Calculated properties

With r2SCAN meta-GGA, we obtain for the (100) surface of Zn2SiO4 (Fd-3m) an E_vac − E_VBM of 7.33 eV.

With r2SCAN meta-GGA, we obtain for the (102) surface of BaCdSbCl (P4/nmm) an E_vac − E_VBM of 3.88 eV.

With r2SCAN meta-GGA, we obtain for the (1 0 0) KTlBiF6 surface (P21/c, no. 14) an E_vac − E_VBM of 6.71 eV.

With r2SCAN meta-GGA, we obtain for the (001) surface of Cr3W2O15 (I-4) (no spin) an E_vac − E_VBM of 8.91 eV.

Calculations on the (120) surface of HgZn4Se5 (I-4) with r2SCAN+rVV10 yield an E_vac − E_VBM of 5.87 eV.

Calculations on the (11-20) wurtzite beryllium sulphide surface (P63mc, no. 186) with r2SCAN meta-GGA yield an E_vac − E_VBM of 6.77 eV.

Calculations on the (11-20) Sc3HfIrPt3BiSb3 surface (R3m, no. 160) with r2SCAN meta-GGA yield an E_vac − E_VBM of 4.14 eV.

With r2SCAN+U, we obtain for the (1 1 0) KFePdF6 surface (I4/mmm, no. 139) an E_vac − E_VBM of 6.10 eV.

With r2SCAN meta-GGA, we obtain for the (01-12) HfSnF6 surface (R-3, no. 148) an E_vac − E_VBM of 7.10 eV.

With r2SCAN+U, we obtain for the (01-12) chromium trifluoride surface (R-3c, no. 167) an E_vac − E_VBM of 8.29 eV.

With r2SCAN+rVV10, we obtain for the (0 3 1) NaYAu2As2 surface (Pnnm, no. 58) an E_vac − E_VBM of 4.28 eV.

Calculations on the (201) surface of SrO2 (Immm) with r2SCAN meta-GGA yield an E_vac − E_VBM of 3.97 eV.